DFT (PBEsol) run on normal spinel Mg2SnO4 (Fd-3m), neutral H interstitial, 28-atom cell, from the pure elements finished: formation energy = 1.13 eV
DFT (PBE) run on CsCl-type LuAu, neutral Lu on the Au site, 32-atom host supercell, Au-rich regime finished: formation energy = 4.31 eV
PET-MAD-S 1.6 (machine-learned potential) run on TiNbRu₂ (Fm3̄m), neutral Nb vacancy, 32-atom cell, μ_i = μ_i(pure element) finished: formation energy = 1.62 eV
RPBE run on ScGa₂Al₃N₆ (Cm), neutral N vacancy (site 3 of 6), 36-atom cell, μ_i = μ_i(pure element) (remark: doubtful: it includes the strain energy of another functional's geometry) finished: formation energy = 4.86 eV